compound	system	theory	remark	result
Cl diffusion along the Σ13 (510)[001] symmetric tilt grain boundary in bcc Mo	-	GGA-PBEsol	the same calculation in r2SCAN missed its lab check; may depend on the cell's width	Q ∥ [1-50] (incl. any defect formation) 3.12 eV; minimum activation energy over directions, referenced to bulk diffusion -1.91 eV; E<sub>a</sub>,gb(min) − E<sub>a</sub>,bulk + ΔE<sub>seg</sub> -4.15 eV
O diffusion along the Σ7 (0001) twist grain boundary in hcp Ru	-	r²SCAN	this method missed its lab check	Q ∥ [3-1-20] (incl. any defect formation) 1.33 eV; Q ∥ [-15-40] (incl. any defect formation) 1.33 eV; minimum activation energy over directions, referenced to bulk diffusion 0.19 eV; E<sub>a</sub>,gb(min) − E<sub>a</sub>,bulk + ΔE<sub>seg</sub> -1.03 eV
Zr diffusion within the Σ5 symmetric tilt grain boundary with (310) boundary plane and [001] tilt axis in fcc Cu	-	GGA-PBEsol	the same calculation in r2SCAN missed its lab check	Q ∥ [1-30] (incl. any defect formation) 2.33 eV
C diffusion along the Mo(110)/Ti-terminated TiN(111) coincidence interface	matched at 14:13 surface cells, rotated by 0.8°, TiN strained by 0.2% and -2.7%	GGA-PBEsol	the same calculation in r2SCAN missed its lab check; an idealized interface	Q ∥ [-111] (incl. any defect formation) 2.39 eV; Q ∥ [1-12] (incl. any defect formation) 2.39 eV; minimum activation energy over directions, referenced to bulk diffusion 1.05 eV; E<sub>a</sub>,gb(min) − E<sub>a</sub>,bulk + ΔE<sub>seg</sub> -1.14 eV
Si diffusion along the coincidence interface of Rh(111) with N-terminated TiN(111)	matched at 16:13 surface cells, rotated by 13.9°, TiN strained by -0.4% and -0.4%	GGA-PBEsol	the same calculation in r2SCAN missed its lab check; an idealized interface	Q ∥ [-101] (incl. any defect formation) 2.29 eV; Q ∥ [1-21] (incl. any defect formation) 2.29 eV; minimum activation energy over directions, referenced to bulk diffusion -0.95 eV; E<sub>a</sub>,gb(min) − E<sub>a</sub>,bulk + ΔE<sub>seg</sub> -1.14 eV
Ta diffusion along the Σ3 (111)[1-10] symmetric tilt grain boundary in fcc Rh	-	r²SCAN	this method missed its lab check	Q ∥ [1-10] (incl. any defect formation) 3.36 eV; Q ∥ [11-2] (incl. any defect formation) 3.36 eV; minimum activation energy over directions, referenced to bulk diffusion -0.35 eV; E<sub>a</sub>,gb(min) − E<sub>a</sub>,bulk + ΔE<sub>seg</sub> -0.43 eV
H diffusion within the Σ5 symmetric tilt grain boundary with (310) boundary plane and [001] tilt axis in fcc Al	-	r²SCAN	this method missed its lab check	Q ∥ [001] (incl. any defect formation) 0.28 eV; Q ∥ [1-30] (incl. any defect formation) 0.33 eV; minimum activation energy over directions, referenced to bulk diffusion 0.07 eV; E<sub>a</sub>,gb(min) − E<sub>a</sub>,bulk + ΔE<sub>seg</sub> -0.30 eV
interfacial diffusion of Zn at the Rh(111)/α-quartz SiO<sub>2</sub>(0001) coincidence interface with O termination	matched at 13:4 surface cells, rotated by 13.9°, SiO2 strained by -1.5% and -1.5%	r²SCAN	this method missed its lab check; an idealized interface	Q ∥ [-101] (incl. any defect formation) 1.50 eV; Q ∥ [1-21] (incl. any defect formation) 1.50 eV; minimum activation energy over directions, referenced to bulk diffusion -1.98 eV; E<sub>a</sub>,gb(min) − E<sub>a</sub>,bulk + ΔE<sub>seg</sub> -2.81 eV
Ta migration along the coincidence-lattice interface of Rh(111) with Si-terminated 3C-SiC(111)	matched at 4:3 surface cells, rotated by 30°, SiC strained by 0.7% and 0.7%	RPBE	the same calculation in r2SCAN missed its lab check; an idealized interface	Q ∥ [-101] (incl. any defect formation) 3.06 eV; Q ∥ [1-21] (incl. any defect formation) 3.06 eV; minimum activation energy over directions, referenced to bulk diffusion -0.39 eV; E<sub>a</sub>,gb(min) − E<sub>a</sub>,bulk + ΔE<sub>seg</sub> -0.51 eV
Al diffusion along the Cu(111)/Ti(0001) coincidence interface	matched at 4:3 surface cells, rotated by 30°, Ti strained by -0.6% and -0.6%	GGA-PBEsol	the same calculation in r2SCAN missed its lab check; an idealized interface	Q ∥ [-101] (incl. any defect formation) 1.57 eV; Q ∥ [1-21] (incl. any defect formation) 1.57 eV
Al diffusion along the coincidence interface of Ru(0001) with Si-terminated 3C-SiC(111)	matched at 4:3 surface cells, rotated by 30°, SiC strained by 1.4% and 1.4%	r²SCAN	this method missed its lab check; an idealized interface	Q ∥ [2-1-10] (incl. any defect formation) 3.80 eV; Q ∥ [01-10] (incl. any defect formation) 3.80 eV
F diffusion along the W Σ13(431)[-111] symmetric tilt GB (bcc)	-	r²SCAN	this method missed its lab check	Q ∥ [-111] (incl. any defect formation) 0.64 eV; Q ∥ [2-57] (incl. any defect formation) 2.12 eV; minimum activation energy over directions, referenced to bulk diffusion -0.32 eV; E<sub>a</sub>,gb(min) − E<sub>a</sub>,bulk + ΔE<sub>seg</sub> -3.31 eV
Cu diffusion along the coincidence interface of Ru(0001) with two sheets of graphene	matched at 13:16 surface cells, rotated by 13.9°, graphene strained by -1% and -1%	RPBE+D4	the same calculation in r2SCAN missed its lab check; an idealized interface; its electronic state is unsure; its dispersion energy is unsure	Q ∥ [2-1-10] (incl. any defect formation) 3.13 eV; Q ∥ [01-10] (incl. any defect formation) 3.13 eV; minimum activation energy over directions, referenced to bulk diffusion -2.04 eV; E<sub>a</sub>,gb(min) − E<sub>a</sub>,bulk + ΔE<sub>seg</sub> -3.06 eV
S diffusion along the coincidence interface of Cu(111) with N-terminated wurtzite AlN(000-1)	matched at 13:9 surface cells, rotated by 13.9°, AlN strained by -2.2% and -2.2%	RPBE	the same calculation in r2SCAN missed its lab check; an idealized interface; the cell's two interfaces act on each other across the thin layer	Q ∥ [-101] (incl. any defect formation) 0.63 eV; Q ∥ [1-21] (incl. any defect formation) 0.63 eV; minimum activation energy over directions, referenced to bulk diffusion -0.66 eV; E<sub>a</sub>,gb(min) − E<sub>a</sub>,bulk + ΔE<sub>seg</sub> -1.38 eV
in-plane Ru diffusion at the Cu(111)/TiN(111) coincidence interface (Ti-terminated TiN)	matched at 4:3 surface cells, rotated by 30°, TiN strained by -2.4% and -2.4%	GGA-PBEsol	the same calculation in r2SCAN missed its lab check; an idealized interface	Q ∥ [-101] (incl. any defect formation) 1.88 eV; Q ∥ [1-21] (incl. any defect formation) 1.88 eV
Mn diffusion along the coincidence interface of Cu(111) with two sheets of 2H-MoS2	matched at 19:12 surface cells, rotated by 6.6°, MoS2 strained by -0.2% and -0.2%	r²SCAN+rVV10	the same calculation in r2SCAN missed its lab check; an idealized interface	Q ∥ [-101] (incl. any defect formation) 1.29 eV; Q ∥ [1-21] (incl. any defect formation) 1.29 eV; minimum activation energy over directions, referenced to bulk diffusion -0.72 eV; E<sub>a</sub>,gb(min) − E<sub>a</sub>,bulk + ΔE<sub>seg</sub> -0.77 eV
Br diffusion along the coincidence interface of Rh(111) with Al-terminated α-Al2O3(0001)	matched at 3:1 surface cells, rotated by 30°, Al2O3 strained by -2.2% and -2.2%	RPBE	the same calculation in r2SCAN missed its lab check; an idealized interface; the cell's two interfaces act on each other across the thin layer	Q ∥ [-101] (incl. any defect formation) 1.85 eV; Q ∥ [1-21] (incl. any defect formation) 1.85 eV; minimum activation energy over directions, referenced to bulk diffusion -0.86 eV; E<sub>a</sub>,gb(min) − E<sub>a</sub>,bulk + ΔE<sub>seg</sub> -2.47 eV
Cl diffusion along the coincidence interface of Rh(111) with two sheets of graphene	matched at 13:16 surface cells, rotated by 13.9°, graphene strained by -1.6% and -1.6%	RPBE+D4	the same calculation in r2SCAN missed its lab check; an idealized interface; its electronic state is unsure; its dispersion energy is unsure	Q ∥ [-101] (incl. any defect formation) 0.76 eV; Q ∥ [1-21] (incl. any defect formation) 0.76 eV; minimum activation energy over directions, referenced to bulk diffusion -3.09 eV; E<sub>a</sub>,gb(min) − E<sub>a</sub>,bulk + ΔE<sub>seg</sub> -6.00 eV
in-plane N diffusion at the Ir(111)/TiN(111) coincidence interface (Ti-terminated TiN)	matched at 16:13 surface cells, rotated by 13.9°, TiN strained by 0.8% and 0.8%	r²SCAN	this method missed its lab check; an idealized interface	Q ∥ [-101] (incl. any defect formation) 1.96 eV; Q ∥ [1-21] (incl. any defect formation) 1.96 eV; minimum activation energy over directions, referenced to bulk diffusion -0.30 eV; E<sub>a</sub>,gb(min) − E<sub>a</sub>,bulk + ΔE<sub>seg</sub> -2.88 eV
Bi diffusion along the Σ5 (210)[001] symmetric tilt grain boundary in fcc Ir	-	RPBE	the same calculation in r2SCAN missed its lab check	Q ∥ [001] (incl. any defect formation) 2.89 eV; Q ∥ [1-20] (incl. any defect formation) 3.35 eV; minimum activation energy over directions, referenced to bulk diffusion -0.36 eV; E<sub>a</sub>,gb(min) − E<sub>a</sub>,bulk + ΔE<sub>seg</sub> -2.79 eV
Ta diffusion along the coincidence interface of Cu(111) with Si-terminated 3C-SiC(111)	matched at 13:9 surface cells, rotated by 13.9°, SiC strained by -1.4% and -1.4%	RPBE	the same calculation in r2SCAN missed its lab check; an idealized interface	Q ∥ [-101] (incl. any defect formation) 2.78 eV; Q ∥ [1-21] (incl. any defect formation) 2.78 eV; minimum activation energy over directions, referenced to bulk diffusion 1.02 eV; E<sub>a</sub>,gb(min) − E<sub>a</sub>,bulk + ΔE<sub>seg</sub> 0.03 eV
B diffusion along the coincidence interface of Ru(0001) with Ti-terminated TiN(111)	matched at 16:13 surface cells, rotated by 13.9°, TiN strained by 0.3% and 0.3%	r²SCAN	this method missed its lab check; an idealized interface	Q ∥ [2-1-10] (incl. any defect formation) 2.05 eV; Q ∥ [01-10] (incl. any defect formation) 2.05 eV; minimum activation energy over directions, referenced to bulk diffusion 0.30 eV; E<sub>a</sub>,gb(min) − E<sub>a</sub>,bulk + ΔE<sub>seg</sub> -0.81 eV
S diffusion along the Cu(111)/Ta-terminated WC-type TaN(0001) coincidence interface	matched at 4:3 surface cells, rotated by 30°, TaN strained by -0.6% and -0.6%	r²SCAN	this method missed its lab check; an idealized interface; may depend on the cell's width	Q ∥ [-101] (incl. any defect formation) 0.72 eV; Q ∥ [1-21] (incl. any defect formation) 0.72 eV; minimum activation energy over directions, referenced to bulk diffusion -0.75 eV; E<sub>a</sub>,gb(min) − E<sub>a</sub>,bulk + ΔE<sub>seg</sub> -1.80 eV